Task: estimate the r2SCAN+U result for CrBaAsO6 (P312) (at T = 300 K).
Answer: frequency at which the normalised accumulated lattice thermal conductivity reaches 50% 59 cm-1 and frequency at which the normalised accumulated lattice thermal conductivity reaches 90% 183 cm-1

Q: What does r2SCAN meta-GGA give for sodium zinc orthosilicate (Na2ZnSiO4) (Pc) (at T = 600 K)?
A: The frequency at which the normalised accumulated lattice thermal conductivity reaches 50% is 54 cm-1 and the frequency at which the normalised accumulated lattice thermal conductivity reaches 90% is 137 cm-1.

Q: What does r2SCAN+rVV10 give for MnGa2TeSe3 (P1) (at 600 K)?
A: The frequency at which the normalised accumulated lattice thermal conductivity reaches 50% is 34 cm-1 and the frequency at which the normalised accumulated lattice thermal conductivity reaches 90% is 69 cm-1.

Task: estimate the r2SCAN+rVV10 result for Ba4As2S (I-42d) (at T = 600 K).
Answer: frequency at which the normalised accumulated lattice thermal conductivity reaches 50% 29 cm-1 and frequency at which the normalised accumulated lattice thermal conductivity reaches 90% 85 cm-1

Q: What does r2SCAN+rVV10 give for Bi2Sr3Ba3N2 (P63/mmc) (at T = 300 K)?
A: The frequency at which the normalised accumulated lattice thermal conductivity reaches 50% is 41 cm-1 and the frequency at which the normalised accumulated lattice thermal conductivity reaches 90% is 240 cm-1.

Task: estimate the r2SCAN meta-GGA result for Ti5Ge3 (P63/mcm) (at T = 600 K).
Answer: frequency at which the normalised accumulated lattice thermal conductivity reaches 50% 97 cm-1 and frequency at which the normalised accumulated lattice thermal conductivity reaches 90% 241 cm-1

Task: estimate the r2SCAN+U result for Ta2Mn4O9 (P-3c1) (at T = 600 K).
Answer: frequency at which the normalised accumulated lattice thermal conductivity reaches 50% 57 cm-1 and frequency at which the normalised accumulated lattice thermal conductivity reaches 90% 178 cm-1

Task: estimate the r2SCAN meta-GGA result for La2Te4O11 (C2/c) (at T = 600 K).
Answer: frequency at which the normalised accumulated lattice thermal conductivity reaches 50% 37 cm-1 and frequency at which the normalised accumulated lattice thermal conductivity reaches 90% 247 cm-1